Calculated properties

We ran PBE on IrSrBaO4 (I4mm) (-4.5% uniaxial strain along [100], other dimensions held) (remark: doubtful) and found that its E_strained − E_unstrained is 17.56 meV/atom.
When Zn2Na2SiSe (P4mm) (+1.5% biaxial strain in the (001) plane) is calculated with PET-OMAD-S (machine-learned potential), the E_strained − E_unstrained is 2.059 meV/atom and the mean biaxial stress (tension positive) is 1.035 GPa.
We ran PET-OMat-S+D3(BJ) (machine-learned potential) on SnVS4 (P3m1) (+0.5% biaxial strain in the (0001) plane) and found that its E_strained − E_unstrained is 0.424 meV/atom and its mean biaxial stress (tension positive) is 0.677 GPa.
We ran CHGNet 0.3.0 (machine-learned potential) on In5GaAl2N8 (Cm) (-3.6% biaxial strain in the (001) plane) and found that its E_strained − E_unstrained is 19.03 meV/atom and its mean biaxial stress (tension positive) is -6.000 GPa.
We ran PBE on hexagonal La2O3 (+1% uniaxial strain along [0001]) and found that its E_strained − E_unstrained is 0.404 meV/atom and its uniaxial stress σ (positive in tension) is 0.915 GPa.
We ran PET-OMat-S+D3(BJ) (machine-learned potential) on GeSi2N4 (P2_1/m) (+1.6% uniaxial strain along [010], other dimensions held) and found that its E_strained − E_unstrained is 4.102 meV/atom and its uniaxial stress σ (positive in tension) is 7.301 GPa.
We ran Tersoff (force field) on 33R-SiC (R3m) (-1.6% uniaxial strain along [0001]) and found that its E_strained − E_unstrained is 4.588 meV/atom and its uniaxial stress σ (positive in tension) is -9.179 GPa.
When NaYAsBr (R3m) (+1% biaxial strain in the (0001) plane) is calculated with PBE, the E_strained − E_unstrained is 1.417 meV/atom and the mean biaxial stress (tension positive) is 0.797 GPa.